Computed values

Q: What does one-shot HSE06 on r2SCAN+rVV10 orbitals and geometries give for a free-standing (100) slab of antipolar orthorhombic (Pbca) ZrO2 with 6 cation layers (indexed on a 10.1 × 5.3 × 5.1 Å cell, with 4 H2O taken up on each face per 27 Å² cell) (remark: this method missed its lab check; some molecules are loosely bound and turn easily; sensitive to the arrangement of H; the k-mesh can miss a band edge)?
A: The ionisation energy I from bulk Ev (mean of top and bottom faces) is 8.70 eV.